1. BaRhPtIn2 [P4/nmm, No. 129], (1 0 0) face, 7.0 Å thin film: HISS+SOC calculated electronic band gap 0.00 eV
2. Sc6C2Bi3 [I4/mmm, No. 139], (1 0 1) face, 13.0 Å thin film: HSE12s calculated electronic band gap 0.00 eV
3. W3Se5Te [Cm, No. 8]: HSE06+D3(BJ) calculated electronic band gap 1.48 eV
4. AuNi3In [C2/m, No. 12]: r2SCAN calculated electronic band gap 0.00 eV